{"compound": "Fddd TiGe2(111) on I4/mmm WSi2(001), fit 3", "method": "r2SCAN+rVV10", "work of separation [J/m²]": 2.59, "shortest distance across [Å]": 2.37, "contact potential [eV]": -0.158}
{"compound": "CsICl2 (01-12) on top of AlAs (110)", "method": "r2SCAN+rVV10", "work of separation [J/m²]": 0.666, "shortest distance across [Å]": 2.22, "interface dipole [eV]": 0.478}
{"compound": "Sc3InN (110) on top of Ba2ZnAs2 (010)", "method": "r2SCAN+rVV10", "remark": "this method failed a lab check: work of separation", "work of separation [J/m²]": 1.01}
{"compound": "KMgH3 (110) on top of KH (110), coincidence cell 2", "method": "r2SCAN+rVV10", "work of separation [J/m²]": 0.611, "shortest distance across [Å]": 2.61, "interface dipole [eV]": 0.875}
{"compound": "LiCl (100) on top of InP (100)", "method": "r2SCAN+rVV10", "work of separation [J/m²]": 0.283, "shortest distance across [Å]": 2.68, "interface dipole [eV]": -0.226}
{"compound": "In (101) on top of HfB2 (11-20), coincidence cell 3", "method": "r2SCAN+rVV10", "work of separation [J/m²]": 2.34, "shortest distance across [Å]": 2.40, "contact potential [eV]": -0.533}
{"compound": "Ag2BaSnSe4 (010) with a CrSb (0001) overlayer", "method": "r2SCAN+rVV10 with HSE06 band edges", "remark": "this method failed a lab check: a barrier's change between two metals on one substrate", "electron barrier [eV]": 0.172, "hole barrier [eV]": 0.701}
{"compound": "Hf3AlN (001) on top of ScAlN2 (100) [wurtzite (11-20)]", "method": "r2SCAN+rVV10", "shortest distance across [Å]": 2.04, "interface dipole [eV]": -0.356}
{"compound": "YNi2 (100) on top of cubic TaN (100)", "method": "r2SCAN+rVV10", "work of separation [J/m²]": 2.58, "shortest distance across [Å]": 1.99, "contact potential [eV]": 0.809}
{"compound": "Fm-3m TaN(100) on P42/nmc HfO2(101), fit 2", "method": "r2SCAN+rVV10 with HSE06 band edges", "remark": "this method failed a lab check: a barrier's change between two metals on one substrate", "electron barrier [eV]": 1.36, "hole barrier [eV]": 4.94}
{"compound": "Ba4Sb2O (001) covered by Ta2O5 (110)", "method": "r2SCAN+rVV10 with HSE06 band edges", "valence offset (film less substrate) [eV]": -4.13, "conduction offset (film less substrate) [eV]": -0.402}
{"compound": "CuInSe2 (110) covered by ZrGeTe4 (010)", "method": "r2SCAN+rVV10 with HSE06 band edges", "valence offset (film less substrate) [eV]": 0.221, "conduction offset (film less substrate) [eV]": 0.118}
{"compound": "SrCl2(H2O)2 bilayer", "method": "r2SCAN+rVV10", "work of separation [J/m²]": 0.574, "shear stiffness [GPa/nm]": 32.1, "gap between the layers' outermost nuclei [Å]": 1.41}
{"compound": "Ni3Si (111) on top of In (101)", "method": "r2SCAN+rVV10", "work of separation [J/m²]": 2.30, "shortest distance across [Å]": 2.47, "contact potential [eV]": 1.12}
{"compound": "Ni2Si (100) on top of SiO2 (110) [I-42d]", "method": "r2SCAN+rVV10", "shortest distance across [Å]": 1.68}
{"compound": "SnSb2Te4 (0001) with an YIr2 (100) overlayer", "method": "r2SCAN+rVV10 with HSE06 band edges", "remark": "this method failed a lab check: a barrier's change between two metals on one substrate", "electron barrier [eV]": 0.297, "hole barrier [eV]": -0.0788}
{"compound": "hexagonal Co (10-10) on top of As2Te3 (100)", "method": "r2SCAN+rVV10", "remark": "this method failed a lab check: work of separation", "work of separation [J/m²]": 1.92}
{"compound": "Ge (111) covered by Mg3Sb2 (0001)", "method": "r2SCAN+rVV10 with HSE06 band edges", "valence offset (film less substrate) [eV]": -0.173, "conduction offset (film less substrate) [eV]": -0.326}
{"compound": "hexagonal NbN (10-10) on top of Cu2ZnSiS4 (010)", "method": "r2SCAN+rVV10", "remark": "this method failed a lab check: work of separation", "work of separation [J/m²]": 0.614}
{"compound": "SiGe (Ge content 37.5%)/SiGe (Ge content 50%) heterojunction on Si(001)", "method": "HSE06 with spin–orbit coupling", "electron barrier from the first layer into the second [eV]": 0.0540, "hole barrier from the first layer into the second [eV]": -0.129, "computed first layer's gap [eV]": 0.856, "computed second layer's gap [eV]": 0.781}
{"compound": "RuP2 (001) on top of 4H SiC (10-10)", "method": "r2SCAN+rVV10", "work of separation [J/m²]": 3.27, "shortest distance across [Å]": 1.82, "interface dipole [eV]": 0.0698}
{"compound": "Ir3Ge7 (110) on top of InGaAs2 (112) [zincblende (110)], coincidence cell 3", "method": "r2SCAN+rVV10", "shortest distance across [Å]": 2.41, "interface dipole [eV]": 0.310}
{"compound": "ZnSiN2 (100) covered by 4H SiC (10-10), coincidence cell 2", "method": "r2SCAN+rVV10 with HSE06 band edges", "valence offset (film less substrate) [eV]": 0.0916, "conduction offset (film less substrate) [eV]": -1.65}
{"compound": "Ir3Si4 (100) on top of YGe (111)", "method": "r2SCAN+rVV10", "work of separation [J/m²]": 2.37, "shortest distance across [Å]": 2.58, "contact potential [eV]": 1.12}